Calculated properties

the reaction cyclo[C(CH2CH3)(O)CHCHCHCH]* → (EtCp)* + O* on Rh(211) | harmonic transition-state theory on r²SCAN+rVV10//rev-vdW-DF2 (remark: the same calculation in rev-vdW-DF2 missed its lab check on barriers; the slab's lower magnetic state isn't used) | log₁₀ of the forward rate constant kf (s⁻¹) at 200 °C 9.0 | log₁₀ of the forward rate constant kf (s⁻¹) at 300 °C 9.7 | log₁₀ of the forward rate constant kf (s⁻¹) at 400 °C 10.2 | log10(k_rev/s⁻¹) at 300 °C, per site at unit coverages -0.3
adsorbate-free Ru(0001), F atom (bonded to Ta; F-Ta 1.88 Å) of intact adsorbed TaF5, adsorbed at an areal density of 0.99/nm² | r²SCAN ΔSCF on r²SCAN+rVV10 geometries (remark: its lab check passed, but had no case like this; a charge-transfer final state, so the main line may lie higher) | BE(F 1s) relative to the Fermi edge with single-line experimental calibration 684.01 eV
gaseous MoH2F, name: fluorodihydridomolybdenum | ωB97M-V//ωB97X-D3(BJ) | Mo 4d character of the excess-electron orbital in the relaxed anion 74 % | Mo 5s character of the excess-electron orbital in the relaxed anion 13 % | F 2p character of the excess-electron orbital in the relaxed anion 6 % | excess-electron MO fraction outside the free atoms' occupied AO shells (optimized anion) 4 % | √⟨r²⟩ of the excess-electron orbital at the anion's equilibrium structure 1.5 Å
the reaction cyclo[CH(SiI2)CHCHCHCH]* → cyclo[CH(SiI)CHCHCHCH]* + I* on Si-terminated CoSi2(111) | harmonic transition-state theory on optB88-vdW//rev-vdW-DF2 (remark: the same calculation in rev-vdW-DF2 missed its lab check on barriers; the saddle has no imaginary mode on a rigid slab) | log₁₀ of the forward rate constant kf (s⁻¹) at 200 °C 12.3 | log₁₀ of the forward rate constant kf (s⁻¹) at 300 °C 12.4 | log₁₀ of the forward rate constant kf (s⁻¹) at 400 °C 12.5 | log10(k_rev/s⁻¹) at 300 °C, per site at unit coverages 8.9
the gas-phase reaction GeH3(NEtMe) → GeH4 + MeN=CHMe | transition-state theory on PBE0-D3(BJ) (remark: not checked against measurements) | log10[k∞(200 °C)/s⁻¹] -19.5 | log10[k∞(300 °C)/s⁻¹] -13.7 | log10[k∞(400 °C)/s⁻¹] -9.6
bixbyite In2O3 (space group Ia-3), Cl on O's site, charge +1 | r²SCAN | Cl self-force constant along the softest principal axis 5.9 eV/Å² | on-site force constant of Cl along the intermediate principal axis 6.7 eV/Å² | maximum principal value of the onsite force-constant tensor Φii of the chlorine atom 17.6 eV/Å²
adsorbate-free Ir(111), reaction Cu(acac)2 → Cu(acac)* + acac* (dissociative adsorption), 1.02 nm² slab cell | RPBE//r²SCAN+rVV10 (remark: r2SCAN+rVV10 missed its lab check on barriers; a higher saddle may lie on the way; a lower path may exist; crowded by its periodic images; the saddle covers only a later part of the step) | activation energy from the start of the reaction path -0.13 eV | ETS relative to separated reactants 0.41 eV | reverse reaction barrier 0.52 eV | energetic span of the reaction path (largest rise from any state to a later one) 0.54 eV
amorphous SiO2 with 4.1 OH/nm², reaction [C2H2N3]* + Ru(EtCp)2 → EtCp* + [C2H2N3]Ru(EtCp) (Ru(EtCp)2 = bis(ethylcyclopentadienyl)ruthenium) at a full inhibitor layer of 1,2,4-triazole (bound by triazole + OH* → C2H2N3* + H2O; 3.4 per nm²), less one molecule per cell,, lateral cell area: 1.45 nm² | HSE06-D3(BJ)//r²SCAN+rVV10 (remark: not checked against measurements; one patch of a glass that a learned potential made; the by-product is still bonded; the slab has a lower form) | ΔE_rxn from separated reactants to the byproduct-bound intermediate 1.46 eV
AlCp adsorbed on Al/Sc-terminated Al3Sc(111) | detailed balance with unit sticking on rev-vdW-DF2 (remark: this method missed its lab check on binding energies) | base-10 logarithm of the desorption rate constant in s⁻¹ at 200 °C -1.5 | base-10 logarithm of the desorption rate constant in s⁻¹ at 300 °C 1.5 | base-10 logarithm of the desorption rate constant in s⁻¹ at 400 °C 3.5
dissociation of SiH3N(C(CH3)(NCH3))(CH3)* into Me-amd* and SiH3* on Cu(111), Me-amd: N,N'-dimethylacetamidinate | RPBE//rev-vdW-DF2 (remark: not checked against measurements) | ΔrE for separately adsorbed species -0.35 eV
zinc blende GeSi, hydrogen at an interstitial site (H_i), modeled as ordered, q = +1 defects at 1E20/cm³, no phonon scattering by electrons or holes | r²SCAN + T-matrix and Boltzmann transport (remark: this method missed its lab check on dopants that give free carriers; the real, disordered material conducts heat much less well; rough, as an atom is too loosely held to be harmonic) | κL reduction at 300 K 31 % | 300 K thermal resistivity rise due to defects 3.6 m K/kW
HF-mediated Ga–P bond scission in the GaP model cluster Ga(OH)2(H2O)-PH2 in water, no further explicit waters, etchant at 1 mol/L, a path on which the metal first binds the new group | r²SCAN-D4/SMD//B3LYP-D4 (remark: this method missed its lab check; the metal has fewer neighbors than in many solids, so may react far more easily than its film; the metal may hold too few waters; ωB97M-V's barriers on metals are below measured ones) | maximum Gibbs energy rise from the reactants or any minimum to a later transition state at 25 °C 63.0 kJ mol⁻¹ | log10 k (Eyring, per bond, k in s⁻¹, 25 °C, 1 M etchant) 1.8
P21/c monoclinic phase of HfO2 with Sr dopants at 3.12% of cation sites and charge-neutralizing O vacancies at 1.56% of sites, polar-phase (001) in-plane lattice, ε∥ = -1%, this phase in its lowest-energy epitaxial orientation, single quasirandom Hf31SrO63 supercell | LDA (remark: not checked against measurements) | energy above the polar Pca2_1 film -26.4 meV per formula unit
wurtzite-structure AlN containing 33.3 at.% magnesium and 16.7 at.% vanadium relative to total cations, zero pressure, one Al24Mg16V8N48 SQS | PBEsol (remark: not checked against measurements) | a-axis length 3.222 Å | c 5.006 Å
amorphous In-Ga-Zn-O (In:Ga:Zn = 2:1:2), O atom (bonded to 2 In and 2 Zn at 1.94 to 2.31 Å), quenched sample no. 1, free of defects | r²SCAN with semicore states (remark: such values missed their lab check; a learned potential made the glass) | ¹⁷O quadrupole coupling constant (C_Q) -1.95 MHz
interstitial H in amorphous Ga2O3, charge -1, with H bonded to Ga at 1.53 Å, and 2.62 Å from the nearest O | r²SCAN (remark: a learned potential made the glass; this method's wavenumbers just missed their lab check) | highest harmonic wavenumber of H 2003 cm-1 | Bader charge of the hydrogen atom -0.37 e